{"compound": "P21/c-phase ZrO2 doped with niobium (12.5% of cation sites), charge-balanced by cation vacancies (3.12% of cation sites)", "system": "stress-free, Zr27Nb4O64 SQS supercell, one configuration", "method": "r2SCAN", "tr(ε^S)/3 (static, relative)": 21.4, "minimum principal value of the static relative permittivity tensor at fixed strain": 17.5, "intermediate principal clamped static permittivity ε^S": 22.3, "ε_max^S (static, largest principal value)": 24.5}
{"compound": "La- and Nb-codoped o-HfO2 (Pca2₁), La at 6.25% and Nb at 6.25% of the cation sublattice", "system": "(001) film, -2% epitaxial strain, one Hf28La2Nb2O64 SQS supercell", "method": "PBEsol", "remark": "not checked against measurements", "tr(ε^S)/3 (static, relative)": 23.3, "out-of-plane static relative permittivity of the film, strain-clamped": 24.3, "average high-frequency dielectric constant ε∞": 5.29, "clamped static relative permittivity along a (long axis)": 20.4, "εb at fixed strain (static)": 25.1, "clamped static relative permittivity along the polar axis c": 24.3}
{"compound": "Hf0.5Zr0.5O2 with the monoclinic P21/c structure and dual cation substitution by Al (9.38%) and P (9.38%)", "system": "stress-free, Hf13Zr13Al3P3O64 SQS supercell, one configuration", "method": "PBEsol", "tr(ε^S)/3 (static, relative)": 19.3, "minimum principal value of the static relative permittivity tensor at fixed strain": 16.4, "intermediate principal clamped static permittivity ε^S": 19.8, "ε_max^S (static, largest principal value)": 21.9}
{"compound": "polar orthorhombic (Pca21) Hf0.5Zr0.5O2 with Cr on 12.5% of the cation sites and compensating vacancies on 3.12% of the O sites", "system": "stress-free, one quasi-random Hf14Zr14Cr4O62 cell", "method": "PBEsol", "tr(ε^S)/3 (static, relative)": 24.2, "clamped static relative permittivity along a (long axis)": 20.8, "εb at fixed strain (static)": 25.2, "clamped static relative permittivity along the polar axis c": 26.7}
{"compound": "Te-doped m-HfO2 (P21/c), 6.25 cat% Te", "system": "stress-free, Hf30Te2O64 SQS supercell, one configuration", "method": "LDA", "tr(ε^S)/3 (static, relative)": 18.8, "minimum principal value of the static relative permittivity tensor at fixed strain": 15.8, "intermediate principal clamped static permittivity ε^S": 19.7, "ε_max^S (static, largest principal value)": 20.7}
{"compound": "tetragonal (P42/nmc) ZrO2 with Ce on 6.25% of the cation sites", "system": "clamped to the polar phase's (111) plane at -1% biaxial strain, in its own lowest orientation, one quasi-random Zr30Ce2O64 cell", "method": "r²SCAN+rVV10", "remark": "this method missed its lab check", "tr(ε^S)/3 (static, relative)": 48.0, "out-of-plane static permittivity at fixed strain, fourfold axis about 55° from the film normal": 59.8, "minimum principal value of the static relative permittivity tensor at fixed strain": 19.5, "intermediate principal clamped static permittivity ε^S": 46.6, "ε_max^S (static, largest principal value)": 78.0}
{"compound": "Y- and Ta-codoped o-HfO2 (Pca2₁), Y at 6.25% and Ta at 6.25% of the cation sublattice", "system": "(001) film, 0% epitaxial strain, one Hf28Y2Ta2O64 SQS supercell", "method": "LDA", "remark": "not checked against measurements", "tr(ε^S)/3 (static, relative)": 21.7, "out-of-plane static relative permittivity of the film, strain-clamped": 21.5, "average high-frequency dielectric constant ε∞": 5.19, "clamped static relative permittivity along a (long axis)": 19.5, "εb at fixed strain (static)": 24.2, "clamped static relative permittivity along the polar axis c": 21.5}
{"compound": "t-phase ZrO2 (space group P42/nmc) with 6.25 cation% La and 6.25 cation% Ta", "system": "polar-phase (001) in-plane lattice, ε∥ = +2%, this phase in its lowest-energy epitaxial orientation, single quasirandom Zr28La2Ta2O64 supercell", "method": "PBEsol", "remark": "the same calculation in r2SCAN+rVV10 missed its lab check; the tetragonal cell is distorted, and is tetragonal only on average", "tr(ε^S)/3 (static, relative)": 48.2, "static ε^S33 in the film frame, with the fourfold axis in the film plane": 52.5, "minimum principal value of the static relative permittivity tensor at fixed strain": 22.2, "intermediate principal clamped static permittivity ε^S": 51.2, "ε_max^S (static, largest principal value)": 71.1}
{"compound": "tetragonal (P42/nmc) Hf0.5Zr0.5O2 with La on 6.25% of the cation sites, Ga on 6.25% of the cation sites and compensating vacancies on 3.12% of the O sites", "system": "stress-free, one quasi-random Hf14Zr14La2Ga2O62 cell", "method": "PBEsol", "remark": "the same calculation in r2SCAN+rVV10 missed its lab check; the tetragonal cell is distorted, and is tetragonal only on average; the cell is held, and may deform if free", "tr(ε^S)/3 (static, relative)": 33.4, "minimum principal value of the static relative permittivity tensor at fixed strain": 25.5, "intermediate principal clamped static permittivity ε^S": 33.5, "ε_max^S (static, largest principal value)": 41.3}
{"compound": "Nd-doped monoclinic ZrO2 (P21/c) with Nd on 18.8% of cation sites and charge-compensating vacancies on 4.69% of O sites", "system": "stress-free, Zr26Nd6O61 SQS supercell, one configuration", "method": "HSE06", "tr(ε^S)/3 (static, relative)": 20.2, "minimum principal value of the static relative permittivity tensor at fixed strain": 17.8, "intermediate principal clamped static permittivity ε^S": 20.5, "ε_max^S (static, largest principal value)": 22.3}
{"compound": "rutile-type TiO2 with 1 substitutional Ba on the Ti sublattice and 1 vacancy on the O sublattice per 8-formula-unit cell", "system": "stress-free monoclinic cell (Cm), most stable ordering examined, axes of the rutile prototype with a ≤ b, constant-strain values for one domain at 0 K", "method": "PBEsol", "remark": "the same calculation in r2SCAN+rVV10 missed its lab check; the rutile cell is partly reconstructed; undoped rutile TiO2 comes out much too soft", "orientationally averaged static dielectric constant": 26.5, "static dielectric tensor component εaa": 25.5, "total (electronic + ionic) dielectric constant along b": 25.5, "static permittivity parallel to the c axis": 28.5}
{"compound": "vacancy-compensated Gd-doped Pca2₁ HfO2, Gd on 6.25% of cation sites and vacancies on 1.56% of O sites", "system": "stress-free, Hf30Gd2O63 SQS supercell, one configuration", "method": "HSE06", "tr(ε^S)/3 (static, relative)": 21.2, "clamped static relative permittivity along a (long axis)": 18.6, "εb at fixed strain (static)": 22.4, "clamped static relative permittivity along the polar axis c": 22.5}